First-principles data

## Ru2Co2Ni (space group P2/m)
rVV10 results
remark: doubtful: it includes the strain energy of another functional's geometry
Ru2Co3–Ru2Ni3 mixing energy (R-3m endmembers as reference): -0.106 meV atom⁻¹

## Na3SbTe3 (space group R3m)
evGW0@PBEsol results
calculated direct band gap: 1.545 eV

## ScRhCuMg (space group F-43m)
GGA-PBEsol results
remark: doubtful: two programs disagree under PBEsol
EPC constant λ: 0.438

## Cs2Rb2OIBr (space group I4mm)
HSE results
atomic volume: 42.3 Å³/atom

## Si7C (space group Pmm2), +1.2% strain applied along the [010] axis
r²SCAN results
lowest zone-center optical phonon frequency (negative if imaginary): 141.4 1/cm

## Sr4Ir4AlGaSi2 (space group I4mm)
HSE results
bulk modulus K: 44 GPa

## AgHg2InSe4 (space group I-42m), -2% (001) biaxial strain
HISS results
atomic volume: 27.9 Å³/atom

## MgBe2ZnSe2S2 (space group P2)
DD-RSH-CAM results
calculated band gap: 4.17 eV

## TaTiMoRh (space group P4mm)
GGA-PBEsol results
remark: without LO-TO splitting
highest Γ-point phonon frequency: 292 1/cm

## Sc2S3 (space group C2/c)
HISS+SOC results
calculated direct band gap: 2.509 eV
lab value: Sc2S3 (Fddd): band gap 2.8 eV

## IrAsTe (space group Pmn21), -1% (100) biaxial strain
r²SCAN results
remark: without LO-TO splitting
highest Γ-point phonon frequency: 275 1/cm

## RbLi2SbBr6 (space group R-3), +0.8% (0001) biaxial strain
vdW-DF-cx results
atomic volume: 32.6 Å³/atom